First-principles data

Pt3CuSn4 (space group P-3m1)
functional: DFT-r2SCAN
ΔEf: -0.46 eV per atom

chalcopyrite AgGaSe2
functional: DFT-r2SCAN
ΔEf: -0.54 eV per atom
experiment: formation enthalpy = -239.4 kJ/mol (298 K, EMF)

LaAg2Cd8Tl (space group I41/amd)
functional: DFT-r2SCAN
ΔEf: -0.17 eV per atom

SnNbS2 (space group P63/mmc)
functional: r2SCAN+rVV10
ΔEf: -1.01 eV per atom

NiAu2In6 (space group P-3m1)
functional: DFT-r2SCAN
ΔEf: -0.27 eV per atom

H2Si2O3 (space group Ccc2)
functional: r2SCAN+D4
ΔEf: -1.93 eV per atom

Tl3Hf4Zr2N4 (space group P-6m2)
functional: DFT-r2SCAN
ΔEf: -1.16 eV per atom

Ga2SbP (space group I-42d)
functional: r2SCAN+rVV10
ΔEf: -0.33 eV per atom

La2Ni2Al (space group Immm)
functional: DFT-r2SCAN
ΔEf: -0.40 eV per atom

KSbO3-type KBiO3
functional: DFT-r2SCAN
ΔEf: -1.28 eV per atom

Cs3Ga2BTe2S4 (space group P-1)
functional: r2SCAN+rVV10
ΔEf: -1.00 eV per atom

VMoAs22Te12Se24 (space group P1)
functional: r2SCAN+rVV10
ΔEf: -0.14 eV per atom

Bi2TeO6 (space group Aea2)
functional: DFT-HSE06
ΔEf: -1.08 eV per atom

Li2GdScNb20O32 (space group P1)
functional: DFT-r2SCAN
ΔEf: -2.55 eV per atom

Mg5IrPt5Zn (space group Imm2)
functional: DFT-r2SCAN
ΔEf: -0.77 eV per atom

MnSb2SiO6 (space group P-1)
functional: r2SCAN+U
ΔEf: -2.06 eV per atom

RhTa7Nb7ReO40 (space group Cm)
functional: r2SCANh
ΔEf: -2.69 eV per atom

Rh2O3(II)-type Fe2O3 (space group Pbcn)
functional: r2SCAN+U
ΔEf: -1.65 eV per atom
experiment: Fe2O3 (R-3c): formation enthalpy = -825.5 kJ/mol (298 K)

Zr4Tl2C2N (space group P-3m1)
functional: DFT-r2SCAN
ΔEf: -0.93 eV per atom

CsTaN2 (space group I-42d)
functional: HSEsol
ΔEf: -1.02 eV per atom

TaAs2 (space group C2/m)
functional: DFT-r2SCAN
ΔEf: -0.54 eV per atom

As15Te2S16Br15 (space group P1)
functional: HSE06+D3
ΔEf: -0.26 eV per atom

RhAlSb (space group F-43m)
functional: DFT-PBEsol
ΔEf: -0.55 eV per atom

La7Cu16TaO32 (space group P2)
functional: r2SCAN+U
ΔEf: -1.87 eV per atom

CoPd4B (space group I4/m)
functional: DFT-r2SCAN
ΔEf: -0.09 eV per atom

NiTiF8 (space group Pnma)
functional: r2SCAN+rVV10
ΔEf: -2.63 eV per atom

Zr4Sb3 (space group I-43d)
functional: r2SCAN+rVV10
ΔEf: -0.81 eV per atom

CaPd9Hg2 (space group I4/mmm)
functional: DFT-r2SCAN
ΔEf: -0.28 eV per atom

CuHg2Be2GaTe6 (space group P21)
functional: r2SCAN+rVV10
ΔEf: -0.28 eV per atom

GeSi7C8 (space group P3m1)
functional: DFT-r2SCAN
ΔEf: -0.21 eV per atom

Ta26Cu (space group Im-3m), no spin
functional: DFT-r2SCAN
ΔEf: 0.03 eV per atom

Cs2W2O7 (space group P-1)
functional: DFT-r2SCAN
ΔEf: -2.33 eV per atom